Calculated properties

Crystal	Space group	Case	Method	Remark	Result
Sc-V-Ru compound Sc3VRu4	R-3m	-0.75% biaxial strain in the (0001) plane	r2SCAN meta-GGA	-	ε⊥ (normal to the (0001) plane) 0.779 %
Rh-Co compound RhCo	C2/m	-	WC	-	net magnetic moment μ 0.8 μ_B/atom
ZnCl2	-	sheet, +0.75% biaxial strain in its plane	DFT-LDA	-	E(ε) − E(0) 0.834 meV atom⁻¹; mean in-plane stress (σxx + σyy)/2 (negative in compression) 0.497 N/m
lithium strontium ruthenium oxide (LiSr2RuO6)	I4/m	-	GGA-PBEsol	doubtful	bulk modulus B0 97 GPa
TaFeLaBaO6	I-4	-2.4% uniaxial strain along [100], other dimensions held	r2SCAN meta-GGA	-	net magnetic moment μ 0.4 μ_B/atom
AuAg5	C2/m	at 16 GPa	GGA-PBEsol	-	volume per atom 15 Å3/atom
Sc3CoRh2Pt6	C2/m	-3.6% biaxial strain in the (001) plane	BEEF-vdW	-	net magnetic moment μ 0.2 μ_B/atom
Ag5Li3	P4/mmm	-	r2SCAN meta-GGA	-	unit cell dimension a 2.893 angstrom; lattice parameter c 16.79 angstrom; crystal density 6.617 g cm⁻³; ⟨dNN⟩ 2.831 angstrom; minimum first-shell distance around Ag 2.769 angstrom; largest Ag–ligand distance in the first coordination shell 2.916 angstrom
Mn-Fe-Co-Ni compound MnFe2CoNi	Fmm2	+1% uniaxial strain along [010]	GGA-PBEsol	-	calculated bandgap 0.0 eV
B4NP2As	Pmm2	-	AM05	-	calculated minimum direct band gap 0.170 eV
Ag-Al compound Ag7Al	P-1	-	MS-B86bl	doubtful: it includes the strain energy of another functional's geometry	ΔEf -0.1 eV atom⁻¹
BaSiF6 (barium silicofluoride)	R-3	-	r2SCAN meta-GGA	-	onset of the high-absorption region (α ≥ 10/μm) 9.471 eV; optical reflectance for 589 nm light 3.485 %; refractive index at 589 nm 1.459; absorption index k at 589 nm 0.000; refractive index at 193 nm 1.538; absorption index k at 193 nm 0.000